First-principles data

formula  system  method  remark  result
amorphous In-Ga-O with In:Ga = 1:5  Ga atom (bonded to 4 O at 1.79 to 1.87 Å), defect-free, quenched sample 8  r2SCAN with semicore states  such values missed their lab check; a learned potential made the glass  quadrupole coupling C_Q of ⁷¹Ga -29.8 MHz
a free-standing (101) film of 6 cation layers cut from anatase (I41/amd) TiO2  2×1 cell, bare, doped with 2 Nd for Ti and 1 O vacancy per 39 Å² cell, dopants in the second cation layer  r2SCAN+rVV10  not checked against measurements; includes a move of the O vacancy to the surface  mean change on doping in the bond vectors of cation layer 1 (counted from the face near the dopants) 0.15 Å; mean change on doping in the bond vectors of cation layer 2 (counted from the face near the dopants) 1.12 Å; mean change on doping in the bond vectors of cation layer 3 (counted from the face near the dopants) 0.28 Å; mean change on doping in the bond vectors of cation layer 4 (counted from the face near the dopants) 0.08 Å; mean change on doping in the bond vectors of cation layer 5 (counted from the face near the dopants) 0.03 Å; mean change on doping in the bond vectors of cation layer 6 (counted from the face near the dopants) 0.01 Å